amorphous SiO$_2$ surface with an OH density of 4.1 nm⁻², bis(cyclopentadienyl)dimethylhafnium adsorbed on a full inhibitor layer of trimethoxy(propyl)silane (bound by Si(nPr)(OMe)3 + H* → SiC5H13O2* + CH4O; 2.8 per nm²), 1.45 nm² supercell, gas pressure 10 Pa | transition-state theory on optB88-vdW//r²SCAN+rVV10 (remark: not checked against measurements; one patch of a glass that a learned potential made; the slab has a lower form; with estimated vibrations) | log₁₀ of the equilibrium fractional surface coverage of the undissociated molecule at 250 °C, reactions excluded: -6.8
clean (110) surface of tungsten, benzoic acid adsorbed, 1.13 nm² supercell, gas pressure 10 Pa | transition-state theory on rev-vdW-DF2//r²SCAN+rVV10 (remark: this method missed its lab check on desorption) | log₁₀ of the equilibrium fractional surface coverage of the undissociated molecule at 250 °C, reactions excluded: 0.0
amorphous Al$_2$O$_3$ surface with an OH density of 7.2 nm⁻², MoCl5 adsorbed, 1.11 nm² supercell, gas pressure 10 Pa | transition-state theory on HSE06-D3(BJ)//r²SCAN+rVV10 (remark: not checked against measurements; includes a rearrangement of the surface; one patch of a glass that a learned potential made; the reference surface relaxed to a lower form; the slab has a lower form) | log₁₀ of the equilibrium fractional surface coverage of the undissociated molecule at 250 °C, reactions excluded: 0.0
bare Cu(111), tetrakis(tert-butoxo)hafnium adsorbed on a full inhibitor layer of aniline (bound by aniline → C6H6N* + ½ H2; 5.4 per nm²), 1.48 nm² cell, gas at 10 Pa | transition-state theory on rev-vdW-DF2//r²SCAN+rVV10 (remark: not checked against measurements; with estimated vibrations) | log₁₀ of the equilibrium fractional surface coverage of the undissociated molecule at 250 °C, reactions excluded: -11.7
amorphous Si$_3$N$_4$ surface with 4.3 NH$_2$ nm⁻² and 4.3 NH nm⁻², RuO4 adsorbed, 1.16 nm² supercell, gas pressure 10 Pa | transition-state theory on optB88-vdW//r²SCAN+rVV10 (remark: not checked against measurements; an electron probably moves on adsorption; its electronic state is in doubt; one patch of a glass that a learned potential made; the slab has a lower form) | log₁₀ of the equilibrium fractional surface coverage of the undissociated molecule at 250 °C, reactions excluded: -6.1
amorphous HfO$_2$ surface with an OH density of 6.7 nm⁻², dichlorobis(cyclopentadienyl)hafnium adsorbed on a full inhibitor layer of acetic acid (bound by AcOH + OH* → C2H3O2* + H2O; 6.7 per nm²), 1.19 nm² supercell, gas pressure 10 Pa | transition-state theory on optB88-vdW//r²SCAN+rVV10 (remark: not checked against measurements; one patch of a glass that a learned potential made; with estimated vibrations) | log₁₀ of the equilibrium fractional surface coverage of the undissociated molecule at 250 °C, reactions excluded: -3.7
clean (0001) surface of ruthenium, dicarbonyl(cyclopentadienyl)(ethyl)ruthenium adsorbed on a full inhibitor layer of bis(dimethylamino)dimethylsilane (bound by SiMe2(NMe2)2 → SiC6H17N2* + ½ H2; 1.9 per nm²), less one molecule per cell,, 1.57 nm² supercell, gas pressure 10 Pa | transition-state theory on rev-vdW-DF2//r²SCAN+rVV10 (remark: not checked against measurements; with estimated vibrations) | log₁₀ of the equilibrium fractional surface coverage of the undissociated molecule at 250 °C, reactions excluded: 0.0
amorphous MoO3 with 4.1 OH per nm² (a model of molybdenum's native oxide), RuO4 adsorbed, 1.46 nm² cell, gas at 10 Pa | transition-state theory on ωB97M-V//r²SCAN+rVV10 (remark: not checked against measurements; one patch of a glass that a learned potential made) | log₁₀ of the equilibrium fractional surface coverage of the undissociated molecule at 250 °C, reactions excluded: -7.4